Simulation summary

a Si dangling bond (backed by three Si) near the interface of HfSiO4 on Si(001), 0.6 Å into the Si from interface 1, the upper (001) face of Si against HfSiO4, total charge +1, reaction: Si-H + H on an anion → bare Si + H2
functional: HISS
remark: one path at one site in one model; the H2 is bound to the site; the reactants have a lower arrangement; the same calculation in HSE06 missed its lab check
energy of the initial state relative to the neutral dangling bond alone, H2 in the gas and a hole at the valence edge of Si: -0.90 eV

OSi2≡Si• centre near the SiO2 interface on Si(001) (model 3), 0.7 Å into the Si from interface 2, total charge +1, reaction: Si-H + H in a bond of the channel → bare Si + H2
functional: HISS
remark: one path at one site in one model; the H2 is bound to the site; the same calculation in HSE06 missed its lab check
energy of the initial state relative to the neutral dangling bond alone, H2 in the gas and a hole at the valence edge of Si: -0.72 eV
energy of the transition state relative to the neutral dangling bond alone, H2 in the gas and a hole at the valence edge of Si: 0.63 eV
energy of the final state relative to the neutral dangling bond alone, H2 in the gas and a hole at the valence edge of Si: -0.26 eV